DFT results

With DFT (PBEsol), we obtain for Y2PTe(11-20) [P63/mmc] (8.1 Å thin film) a calculated band gap of 0.00 eV.
With HSE06+D3(BJ), we obtain for Sb6S4Te5 [Cm] a calculated band gap of 0.71 eV.